Simulation summary

## Np2Te5 [P42/nmc], under uniaxial strain of +1.5% in the [110] direction
DFT (PBEsol) results
electronic density of states near the Fermi level (within about 0.4 eV): 1.973 states/eV per atom
electron spin polarization in an energy window around EF: 87.25 %
strain energy Es: 0.907 meV per atom
uniaxial stress σ (positive in tension): 0.755 GPa

## TiMo3Se6Te2 [Cm]
vdW-DF-C09 results
electronic density of states near the Fermi level (within about 0.4 eV): 0.327 states/eV per atom

## ZrWSn2S8 [C2/m]
SCAN results
electronic density of states near the Fermi level (within about 0.4 eV): 0.353 states/eV per atom

## CoNiSi2 [Pmn21], [010]–[001] shear strain: +3.6%
DFT (PBEsol) results
electronic density of states near the Fermi level (within about 0.4 eV): 0.421 states/eV per atom
strain energy Es: 7.006 meV per atom
shear stress τ: 5.373 GPa

## MnPtS2 [R-3m], no spin
DFT (r2SCAN) results
electronic density of states near the Fermi level (within about 0.4 eV): 1.190 states/eV per atom

## SnPTe3 [Pm], Pm configuration, 67% heteroatomic pairs
DFT (r2SCAN) results
electronic density of states near the Fermi level (within about 0.4 eV): 0.323 states/eV per atom

## LaLu2O4 [Cmcm]
r²SCAN-L results
electronic density of states near the Fermi level (within about 0.4 eV): 0.214 states/eV per atom

## VMoB3 [Amm2], Amm2 configuration, 56% heteroatomic pairs
HSE12s results
electronic density of states near the Fermi level (within about 0.4 eV): 0.294 states/eV per atom

## Y5Sn3N8 [R-3m]
MS1 results
electronic density of states near the Fermi level (within about 0.4 eV): 0.422 states/eV per atom

## Fe7Pt3PdNi3 [P4mm]
DFT (PBEsol) results
electronic density of states near the Fermi level (within about 0.4 eV): 0.826 states/eV per atom
electron spin polarization in an energy window around EF: -44.79 %
Voigt–Reuss–Hill shear modulus: 104.8 GPa
Young's modulus E in the Hill approximation: 270.9 GPa
C11: 416.2 GPa
C12: 78.02 GPa

## RhSn2 [Cmce], under uniaxial strain of -1% in the [100] direction
r²SCAN+SOC results
remark: doubtful: the average over energy may be far from the value at the Fermi level itself, and can even change the other way
electronic density of states near the Fermi level (within about 0.4 eV): 0.357 states/eV per atom

## La2AsSe [Pmmn]
hybrid DFT (HSE06) results
electronic density of states near the Fermi level (within about 0.4 eV): 0.336 states/eV per atom